Computed values

B3LYP-D4/C-PCM run on first transition state in the aqueous oxidation of the Si-Si bond of SiH2(OH)-SiH2F (a cluster model of silicon) by H2O2, 3 further explicit waters, etchant at 1 mol/L, multistep oxidation; at this point: Si-O forms and H transfer finished: Si-Si distance (bond to the leaving group) = 2.355 Å, magnitude of the imaginary frequency = 474 cm-1
r2SCAN run on amorphous In-Ga-Zn oxide (In:Ga:Zn = 5:1:6), In atom (bonded to 5 O; 2.61 Å from the defect) at interstitial H (charge -1; as a hydroxyl; nearest metals Zn at 2.3 Å, In at 2.6 Å, In at 2.8 Å, Zn at 2.9 Å and In at 2.9 Å) (remark: not checked against measurements; a learned potential made the glass; it may ionize in a larger cell; metals trap two of the electrons, and in HSE06 such forms are almost never as stable as charge +1; without the cell's charged background, about 0.2 eV higher per unit of positive charge; with the core hole its sign may differ) finished: initial-state In 1s binding-energy shift (relative to its element's mean in the defect-free film) = 0.51 eV, initial-state In 1s binding-energy shift (relative to the same atom without the defect) = 0.22 eV
PBEsol on r²SCAN geometries run on extra molybdenum atom in CH2-bridged organosilicate glass (SiCOH) with a CH2 bridge fraction of 0.25, averaged over the lowest-energy site in each cell (remark: not checked against measurements; the glass is a bond-switching model; inside a band) finished: transition level above valence band (+3/+2) = -0.51 eV
optB88-vdW//rev-vdW-DF2 run on decomposition of adsorbed CHC to adsorbed CH and adsorbed atomic carbon on the Rh(111) surface (remark: not checked against measurements) finished: reaction energy (each species adsorbed separately) = -0.45 eV
ωB97M-V//ωB97X-D3(BJ) run on gas-phase dissociation SiH2(OMe2) → SiH(OMe2) + H (remark: not checked against measurements) finished: bond dissociation energy at 0 K = 3.36 eV
ωB97X-D3(BJ) run on transition state for the gas-phase abstraction reaction WOF4 + H → WOF3 + HF, doublet pathway finished: magnitude of the imaginary frequency = 2359 cm-1, W-H distance (additional bond between the two reactants) = 2.81 Å, W-H Mayer bond order (additional bond between the two reactants) = 0.28, total Hirshfeld charge on the first reactant's atoms = -0.09 e, net spin population on the first reactant's atoms = 0.48
r²SCAN ΔSCF run on diamond-cubic Ge [Fd-3m], O on Ge's site, at the measured lattice, charge -2, atom: Ge with 4 Ge at 2.48 to 3.19 Å and 1 O at 3.01 Å, 2.0 Å from the defect (remark: such values missed their lab check; one k-point can split like atoms by about 0.3 eV; it made Ge-O's shifts about four times too small) finished: core-level Ge 2p binding-energy shift (relative to the perfect crystal) = -1.18 eV
RPBE on r²SCAN geometries run on Ir [Fm-3m, No. 225], Be replacing Ir at the peak of the γ-surface path for a 1/6[11-2] displacement on (111) (remark: not checked against measurements) finished: segregation energy (on the site nearest the fault plane, negative if bound) = -0.090 eV, segregation energy (on the lowest site near the fault, negative if bound) = -0.077 eV
B3LYP-D4/C-PCM run on intermediate in the aqueous cleavage of the Si-O bond of Si(OH)3-OSi(OH)3 (a cluster model of SiO2) by H3PO4 with H3O⁺, 3 further explicit waters, etchant at 1 mol/L, its parts already together, associative path; at this point: adduct finished: Si-O distance (bond to the leaving group) = 1.635 Å
B2GP-PLYP-D3(BJ)//ωB97X-D3(BJ) run on gaseous AsO2I, name: iododioxoarsenic (remark: not checked against measurements; probably a little low, as the bonds to iodine come out too short) finished: vertical electron affinity = 1.60 eV, anion vertical detachment energy = 3.70 eV
RPBE run on a single Ru adatom on one layer of pseudomorphic Ni on Cu(100) (remark: not checked against measurements; the adatom is metastable, as it's lower once it enters or rearranges the surface; the added element's arrangement is assumed) finished: hopping diffusion barrier in the easiest direction = 1.065 eV, barrier for exchange with a surface atom = 0.442 eV
optB86b-vdW on r²SCAN geometries run on W [Im-3m, No. 229], Na diffusion via vacancies, substitutional on the W site, paired with V_W (remark: the same calculation in r2SCAN missed its lab check on differences between solutes) finished: activation energy of diffusion with equilibrium vacancies = 4.74 eV, activation energy of diffusion at a fixed vacancy concentration = 1.47 eV
r2SCAN run on anatase (TiO2), Br_O finished: distance from the Br atom to its nearest neighbour, Ti (charge +1) = 2.39 Å, displacement of the Br atom from the lattice site (charge +1) = 0.83 Å
PBEsol run on alpha-quartz SiO2 [P3221], interstitial Cr, in the lowest form on its migration path (remark: not checked against measurements) finished: relaxation volume (charge +2, Fermi level at the valence band top) = 0.8 Å³, relaxation volume (charge +2, Fermi level at the conduction band bottom) = 25.8 Å³
HSE06-D3(BJ)//r²SCAN+rVV10 run on amorphous Si3N4 with 4.3 NH2 and 4.3 NH per nm², reaction N-H* + SiCl4 → N-SiCl3* + HCl, 1.16 nm² cell (remark: r2SCAN+rVV10 missed its lab check on barriers; its edge-sharing tetrahedra may be unusually reactive; one patch of a glass that a learned potential made; the slab has a lower form) finished: transition-state energy (relative to the separated reactants) = -0.58 eV
HSE06 (relaxed in HSE06) run on H at an interstitial site in amorphous In-Zn oxide (In:Zn = 1:2 at. ratio), 156-atom supercell, sample 3 (remark: a learned potential made the glass; not checked against measurements; the RPA puts such levels lower in energy) finished: transition level below conduction band (+1/-1, between each charge's most stable site, counting only the hydride at -1) = -1.04 eV, transition level below conduction band (+1/-1, between each charge's most stable site) = -0.61 eV